{"formula": "HfAuAl", "sg": "P-6m2", "xc": "PET-MAD-S 1.6 (machine-learned potential)", "lowest optical phonon at the zone centre (negative if imaginary) [cm⁻¹]": 75.20}
{"formula": "Cd4Hg3S6Se", "sg": "R3m", "case": "under an applied pressure of 1 GPa", "xc": "DFT (r2SCAN)", "volume [Å³ per atom]": 25.7}
{"formula": "ordered Sn0.1Ge0.3Si0.6", "sg": "R3m", "case": "-1.2% biaxial strain parallel to (0001)", "xc": "DFT-PBEsol", "energy relative to the unstrained cell [meV/atom]": 3.279, "mean in-plane stress, positive in tension [GPa]": -1.990}
{"formula": "ordered K0.5Rb1.5PtH2", "sg": "P-4m2", "case": "under uniaxial strain of -2.4% in the [100] direction", "xc": "DFT (r2SCAN)", "lowest optical phonon at the zone centre (negative if imaginary) [cm⁻¹]": 34.66, "mean electronic relative permittivity": 3.231, "long-wavelength refractive index (mean over directions)": 1.798}